Computed values

## Ti3CN2 (P-3m1), biaxially strained by -0.8% in the (0001) plane
PBEsol results
calculated band gap: 0.0 eV

## Sc2GaN3 (P-3m1), -1.2% biaxial strain in the (0001) plane
PBEsol0 results
calculated band gap: 2.5 eV

## InAl2AsSb2 (P3m1)
PBE results
calculated band gap: 0.0 eV

## SbTaBr8 (P2/m)
PBE0@PBE results
calculated band gap: 1.8 eV

## PtPd3Si4 (platinum palladium silicide) (P4mm)
r2SCAN results
calculated band gap: 0.0 eV

## LuNi2 Laves phase (Fd-3m)
r2SCAN results
calculated band gap: 0.0 eV

## ordered Ge0.625Si0.375 (Cm), [010] axis strained uniaxially by -1%
mBJ results
calculated band gap: 0.7 eV

## B2 MnAu (Pm-3m), biaxially strained by -3% in the (111) plane
WC results
calculated band gap: 0.0 eV
expt.: unstrained MnAu (phase not stated): band gap 0 eV (metallic, no gap)

## YSc2InN4 (yttrium scandium indium nitride) (I4/mmm), [100] axis strained uniaxially by +1.5%
revPBE results
calculated band gap: 0.7 eV

## PdNiGe2 (P21/m), -1.5% uniaxial strain along [010]
LAK results
calculated band gap: 0.0 eV

## AlB2P2As (P3m1), (10-10)-plane biaxial strain: +3%, cell clamped out of plane
PBEsol results
calculated band gap: 0.0 eV

## LiAgCS3 (Cc)
PBE+D3(BJ) results
calculated band gap: 1.0 eV

## TlVC2 (R3m)
HSEsol results
calculated band gap: 0.7 eV

## PtPdNi2Ge4 (platinum palladium nickel germanide) (Pm), biaxially strained by +2% in the (001) plane
WC results
calculated band gap: 0.0 eV

## K3LiO2 (Pn-3m), at 8 GPa
WC results
calculated band gap: 2.0 eV

## ordered Sn0.5Ge0.25Si0.25 (R3m)
HSE06 results
calculated band gap: 0.5 eV

## Hg7SeSTe5 (Cm)
LDA results
calculated band gap: 0.0 eV

## TaVO5 (tantalum vanadium oxide) (P2_1/m), [100] axis strained uniaxially by +0.5%
PBE results
calculated band gap: 1.5 eV

## CsLiSnN2 (cesium lithium tin nitride) (P-4m2), biaxially strained by +0.5% in the (001) plane
PBE0@PBE results
calculated band gap: 2.2 eV

## PbSnSSe (Pmm2), -3% uniaxial strain along [001]
HSE06 results
calculated band gap: 0.0 eV

## 8H-silicon carbide (P6_3mc), [0001] axis strained uniaxially by -4.5%
HSE06+D4 results
calculated band gap: 2.3 eV
expt.: unstrained SiC (8H, P63mc): band gap 2.86 eV (indirect, exciton gap)

## Li2Sn2O5 (Ccc2)
PBE+D3(BJ) results
calculated band gap: 2.0 eV

## zinc aluminate spinel (Fd-3m)
PBEsol+U results
calculated band gap: 4.0 eV

## Ti3W4 intermetallic (Fmmm), [001] axis strained uniaxially by +0.8%
PBE results
calculated band gap: 0.0 eV